{"formula": "V + Pb system (two neutral atoms in free space)", "case": "lowest electronic state found, spin-unrestricted", "xc": "scalar-relativistic Hartree-Fock", "remark": "unlike r2SCAN's", "number of spin-up minus spin-down electrons with the atoms 0.6 Å apart": 3, "number of spin-up minus spin-down electrons with the atoms 1.2 Å apart": 7, "number of spin-up minus spin-down electrons with the atoms 1.3 Å apart": 7, "number of spin-up minus spin-down electrons with the atoms 1.4 Å apart": 7, "number of spin-up minus spin-down electrons with the atoms 2.2 Å apart": 1, "number of spin-up minus spin-down electrons with the atoms 2.4 Å apart": 1}
{"formula": "cubic cadmium telluride (CdTe)", "sg": "F-43m", "case": "Sc on Cd's site at the intrinsic stacking fault on (111), charge +1", "xc": "PBEsol on r2SCAN geometries", "remark": "not checked against measurements", "dopant segregation energy at the site closest to the fault plane, taken from the side of the polar fault with the lower dopant energy, negative values meaning segregation is favored [eV]": -0.029}
{"formula": "layer of adsorbed SiF on the Si-terminated PtSi(011) slab (axes labelled so that b < a < c)", "case": "1.58 nm² cell", "xc": "optB88-vdW//rev-vdW-DF2", "remark": "not checked against measurements", "average formation energy per adsorbate at a coverage of 0.6 nm⁻², relative to gas-phase HF, SiH₄ and H₂ [eV]": -1.46, "average formation energy per adsorbate at a coverage of 2.5 nm⁻², relative to gas-phase HF, SiH₄ and H₂ [eV]": -1.57, "average formation energy per adsorbate at a coverage of 7.6 nm⁻², relative to gas-phase HF, SiH₄ and H₂ [eV]": -1.53, "average formation energy per adsorbate at a coverage of 10.1 nm⁻², relative to gas-phase HF, SiH₄ and H₂ [eV]": -1.47, "average formation energy per adsorbate at a coverage of 11.4 nm⁻², relative to gas-phase HF, SiH₄ and H₂ [eV]": -1.29, "average formation energy per adsorbate at a coverage of 12.0 nm⁻², relative to gas-phase HF, SiH₄ and H₂ [eV]": -1.21}
{"formula": "non-crystalline InGaZnO₄", "case": "In atom (bonded to 5 O; 3.51 Å from the defect) at interstitial H (charge -1; as H on metal; nearest metals Ga at 1.6 Å, Zn at 1.7 Å, In at 2.9 Å, Zn at 3.0 Å and Zn at 3.5 Å)", "xc": "DFT (r2SCAN)", "remark": "not checked against measurements; a learned potential made the glass; usually not the lowest form at this charge; includes a lasting rearrangement of the glass; without the cell's charged background, about 0.2 eV higher per unit of positive charge; with the core hole its sign may differ", "In 1s binding energy shift without final-state effects, relative to the In average in the defect-free film [eV]": -0.05, "initial-state In 1s core-level binding energy shift relative to the same atom in the defect-free structure [eV]": -0.01}
{"formula": "Si-terminated TaSi₂(10-12) surface with one Si atom at 0.4 Å depth replaced by Ge", "xc": "RPBE on rescaled rev-vdW-DF2 geometries", "remark": "the same calculation in rev-vdW-DF2 missed its lab check on pure metals", "E_f(Ge_Si) with respect to solid Ge and Si [eV]": -0.16, "seg. energy (ref. like site at depth 4.2 Å, negative favors this site) [eV]": -0.70}
{"formula": "amorphous indium gallium oxide with an atomic In:Ga ratio of 1:5", "case": "O atom (of a hydroxyl; neighbours Ga at 1.86 Å (which has 4 O), Ga at 1.96 Å (5 O); H at 0.982 Å; 0.98 Å from the defect) at interstitial H (charge +1; as a hydroxyl; nearest metals Ga at 2.3 Å, Ga at 2.4 Å, Ga at 2.5 Å, Ga at 2.8 Å and Ga at 3.4 Å)", "xc": "DFT (r2SCAN)", "remark": "such values missed their lab check; a learned potential made the glass; includes a lasting rearrangement of the glass", "oxygen-17 quadrupolar coupling C_Q [MHz]": 7.42, "quadrupolar asymmetry": 0.31}
{"formula": "gas-phase EI fragmentation SbHCl + e⁻ → [SbH]⁺ + Cl + 2e⁻", "xc": "CCSD(T)//ωB97X-D3(BJ)", "remark": "not checked against measurements", "thermochemical threshold at 0 K [eV]": 11.68}
{"formula": "F-terminated Si(111)", "case": "reaction H2(g) + F* → H* + HF(g) (exchange with a surface group; the two bonds swap partners) at a surface Si atom, 1.15 nm² cell", "xc": "HSE06-D3(BJ)//r2SCAN+rVV10 with a ωB97M-V cluster correction", "remark": "not checked against measurements", "E_a from the adsorbed state [eV]": 2.32, "relative energy of the transition state (zero = separated reactants) [eV]": 2.27, "energy barrier of the reverse surface reaction, from adsorbed products [eV]": 1.61}
{"formula": "reaction AlH(N(CH3)3)* → Al(N(CH3)3)* + H* on Al-terminated γ-TiAl(110)", "xc": "RPBE//rev-vdW-DF2", "E_a from the adsorbed reactant [eV]": 0.32}
{"formula": "single Mo atom on freestanding monolayer 1H-WS₂ with one W and three adjacent S atoms removed from the upper face", "case": "where it lands from above", "xc": "r2SCAN+rVV10", "net atomic charge of Mo from Bader analysis [e]": 0.92, "Hirshfeld spin moment of Mo [μB]": 0.00, "total spin moment of the cell [μB]": 0, "closest Mo–S distance [Å]": 2.38, "closest Mo–W distance [Å]": 2.62}
{"formula": "hydroxyl-terminated cubic bixbyite In₂O₃(111) carrying 3.4 bridging OH groups per nm², after 3.4 OH groups per nm² were each replaced by one F", "case": "1.78 nm² cell", "xc": "HSE06//r2SCAN+rVV10", "surface-modification-induced change in vacuum level relative to the electrostatic potential at the slab center [eV]": 1.54}
{"formula": "hafnium atom replacing selenium in a free-standing 1T-HfSe₂ monolayer", "xc": "r2SCAN+rVV10", "remark": "depends on the cell's size; the same atoms are lower as another defect; not checked against measurements", "formation energy when neutral (from hcp Hf and solid Se) [eV]": 5.36, "defect formation energy in the neutral charge state, Hf-rich limit [eV]": 3.16, "defect formation energy in the neutral charge state, Se-rich limit [eV]": 9.76}
{"formula": "orthorhombic titanium disilicide (TiSi₂)", "sg": "Fddd", "case": "C54 structure, axes b < a < c, in tension along [100], other stresses relaxed", "xc": "DFT (r2SCAN)", "E_strain at tensile strain ε = 11.2% [meV/atom]": 127.4, "E_strain at tensile strain ε = 11.6% [meV/atom]": 133.3, "E_strain at tensile strain ε = 11.9% [meV/atom]": 138.5, "E_strain at tensile strain ε = 12.2% [meV/atom]": 144.0, "E_strain at tensile strain ε = 12.5% [meV/atom]": 149.2}
{"formula": "gas-phase reaction SbH2(NCO) → SbH2 + NCO", "xc": "a collision-limit estimate on r2SCAN-D4//PBE0-D3(BJ)", "remark": "not checked against measurements", "log₁₀ of the upper-bound high-pressure-limit rate coefficient in s⁻¹ at 200 °C": -15.3, "log₁₀ of the upper-bound high-pressure-limit rate coefficient in s⁻¹ at 300 °C": -9.6, "log₁₀ of the upper-bound high-pressure-limit rate coefficient in s⁻¹ at 400 °C": -5.5}
{"formula": "gas-phase ion-pair formation e⁻ + Ga(NMe3) → Ga⁻ + NMe3⁺ + e⁻", "xc": "r2SCAN-D4//ωB97X-D3(BJ)", "remark": "not checked against measurements; an atom's spin-orbit lowering may be too small", "thermochemical threshold at 0 K [eV]": 7.63}
{"formula": "CsCl-structured OsAl(110) with 1 H adatom/cell", "case": "102 Å² surface cell", "xc": "DFT (r2SCAN)", "remark": "not checked against measurements; the bare face reconstructs in this cell", "k∥-conserving fraction of electron reflection": 0.68, "electron interband reflection coefficient": 0.38}
{"formula": "wurtzite zinc oxide", "case": "nearest-neighbor V_O–Cu_Zn pair, charge +1, atom: O with 4 Zn at 1.90 to 2.01 Å, 3.2 Å from the defect", "xc": "r2SCAN ΔSCF", "remark": "such values missed their lab check", "O 1s core-electron binding energy shift (ΔCEBE) relative to the pristine lattice [eV]": 0.62, "initial-state O 1s binding-energy shift with respect to the pristine crystal [eV]": 0.67, "final-state contribution to the O 1s core-level shift relative to the perfect crystal [eV]": -0.05}
{"formula": "gas-phase dissociative electron attachment e⁻ + GaMe3(NH3) → GaMe3⁻ + NH3", "xc": "ωB97M-V//ωB97X-D3(BJ)", "remark": "not checked against measurements", "thermochemical threshold at 0 K [eV]": 0.85}
{"formula": "NH₂/NH-terminated β-Si₃N₄(0001) (6.0 NH₂ nm⁻², 6.0 NH nm⁻²)", "case": "band of the umbrella of CH3 bonded to N (mixed with the antisymmetric deformation of CH3 bonded to Si; 2 modes per cell) at the reacting site after the step N-H* + SiMe2(NMe2)2 → N-SiMe2(NMe2)* + HNMe2, 1.5 nm² cell", "xc": "r2SCAN+rVV10", "remark": "not checked against measurements; the product may have lower forms", "IR intensity per cell with the field normal to the surface [km/mol]": 0.8}
{"formula": "a-SiO₂ (4.1 OH/nm²)", "case": "reaction C6H4N3* + H* → benzotriazole at a full inhibitor layer of benzotriazole (bound by benzotriazole + OH* → C6H4N3* + H2O; 2.1 per nm²), 1.45 nm² cell", "xc": "r2SCAN+rVV10", "remark": "this method missed its lab check on layers' densities and losses; one patch of a glass that a learned potential made; the saddle covers only part of the step; the slab has a lower form", "activation barrier [eV]": 1.81}
{"formula": "reaction TaCpN* → TaN* + (Cp)* on N-terminated ε-TaN(10-11)", "xc": "harmonic transition-state theory on optB88-vdW//rev-vdW-DF2", "remark": "the same calculation in rev-vdW-DF2 missed its lab check on barriers", "log10(k_f/s⁻¹) at 200 °C": -13.1, "log10(k_f/s⁻¹) at 300 °C": -8.8, "log10(k_f/s⁻¹) at 400 °C": -5.7, "log10 k_b (s⁻¹ per site, unit coverages) at 300 °C": -2.2}
{"formula": "a-In–Ga–Zn–O with cation ratio In:Ga:Zn = 10:1:1", "case": "O atom (bonded to 4 In at 2.08 to 2.26 Å), defect-free, quenched sample 2", "xc": "HSE06 on r2SCAN geometries", "remark": "such values missed their lab check; a learned potential made the glass", "oxygen-17 quadrupolar coupling C_Q [MHz]": -2.90}
{"formula": "HN(CH₃)₂* dissociation to CH₃NHCH₂* + H* on Ni-terminated δ-Ni₂Si(100) (cell axes ordered b < a < c)", "xc": "harmonic transition-state theory on r2SCAN+rVV10//rev-vdW-DF2", "remark": "the same calculation in rev-vdW-DF2 missed its lab check on barriers", "log10(k_f/s⁻¹) at 200 °C": 2.8, "log10(k_f/s⁻¹) at 300 °C": 4.5, "log10(k_f/s⁻¹) at 400 °C": 5.6, "log10 k_b (s⁻¹ per site, unit coverages) at 300 °C": 8.3, "log10 of the reactive sticking probability at 300 °C": 0.0}
{"formula": "a free-standing (101) film of 6 cation layers cut from tetragonal (P42/nmc) HfO2", "case": "indexed on a 3.6 × 3.6 × 5.2 Å cell, bare, doped with 2 Dy for Hf and 1 O vacancy per 45 Å² cell, dopants in the second cation layer", "xc": "PBEsol on r2SCAN+rVV10 geometries", "remark": "the same calculation in r2SCAN+rVV10 missed its lab check; the doped film is only metastable; the doped film is only metastable with the dopants in the middle", "segregation energy from the film's middle (negative if favorable) [eV per Dy]": -0.475}
{"formula": "NH₂(ads) layer on hex-MoSi₂(10-11) (Si-term.)", "case": "1.07 nm² cell", "xc": "RPBE//rev-vdW-DF2", "remark": "not checked against measurements", "average formation energy per adsorbed species at 0.9 per square nanometre, relative to NH₃ and H₂ in the gas phase [eV]": -0.72, "average formation energy per adsorbed species at 3.7 per square nanometre, relative to NH₃ and H₂ in the gas phase [eV]": -0.48}
{"formula": "bare (110) face of molybdenum", "case": "MoCl5 adsorbed on a full inhibitor layer of tris(dimethylamino)(methyl)silane (bound by SiMe(NMe2)3 → SiC5H15N2* + C2H6N*; 1.3 per nm²), 1.54 nm² cell", "xc": "rev-vdW-DF2//r2SCAN+rVV10", "remark": "not checked against measurements; the adsorbed precursor is ionized, so this holds only at about one per cell", "E_ads of the molecule (negative = bound) [eV]": -1.85}
{"formula": "clean Ge(001)-(2×1) apart from the reaction site", "case": "reaction SiH2* → SiH* + H* (decomposition of an adsorbed fragment; the group's H moves to a surface Ge atom that is bonded to its site) bridging neighbouring atoms of two dimers in one row (Ge and Sn), 2.56 nm² cell", "xc": "r2SCAN+rVV10", "remark": "the surface rearranged as it relaxed", "zero-point correction to the activation barrier, from the start of the path [eV]": -0.06}
{"formula": "near-interface N vacancy in Si₃N₄/Si(001)", "case": "2.4 Å into the amorphous Si3N4 from interface 1, at a site bonded to 3 Si", "xc": "TASK", "remark": "one site in one model; shallow levels aren't counted; includes a wider rearrangement of the stack", "preferred charge state for a Fermi level at the Si valence-band edge [e]": 1, "thermodynamically stable charge state for E_F at the Si CBM [e]": -1}
{"formula": "a-In–Ga–Zn–O with cation ratio In:Ga:Zn = 5:1:6", "case": "Zn atom (neighbours O at 1.87, 1.89 and 1.99 Å; nearest metal Zn at 2.66 Å; 2.62 Å from the defect) at an O vacancy (charge +2; the missing O was bonded to 2 In and 2 Zn; nearest metals In at 2.5 Å, Zn at 2.6 Å, Zn at 2.6 Å, Zn at 2.6 Å and In at 2.7 Å)", "xc": "r2SCAN ΔSCF", "remark": "not checked against measurements; a learned potential made the glass; without the cell's charged background, about 0.2 eV higher per unit of positive charge", "Zn 2p core-level binding energy shift relative to the Zn average in the defect-free film [eV]": 0.90}
{"formula": "bare W(110)", "case": "reaction W-[C2H6Si]* + HfCl4 → W-HfCl3* + [C2H6Si]Cl* at a full inhibitor layer of dichlorodimethylsilane (bound by SiMe2Cl2 → SiC2H6* + 2 Cl*; 2.0 per nm²), 1.48 nm² cell, gas at 10 Pa", "xc": "transition-state theory on r2SCAN+rVV10", "remark": "not checked against measurements; from a constrained structure, not a true saddle; with estimated vibrations", "log10 of the prefactor of the reaction from the adsorbed state in s⁻¹ at 250 °C": 13.1, "log10 of the rate constant from the adsorbed state in s⁻¹ at 250 °C": -10.6}
{"formula": "N,N'-di-tert-butylacetamidine adsorbed on bare Cu(111)", "case": "coverage 0.67 per nm², intact", "xc": "r2SCAN+rVV10", "d_min(N_ads-Cu_surf) [Å]": 2.30, "largest change in carbon-nitrogen bond length on adsorption [Å]": 0.068, "largest change in nitrogen-hydrogen bond length on adsorption [Å]": 0.012, "largest change in carbon-carbon bond length on adsorption [Å]": -0.011}
{"formula": "baddeleyite-type hafnium oxide", "case": "point defect Tiᵢ, net spin 0 μB at charge +4 and 1 μB at charge +3", "xc": "HISS", "remark": "such values missed their lab check", "FWHM at 0 K of the luminescence from electron capture by a centre of charge +4 [eV]": 0.52}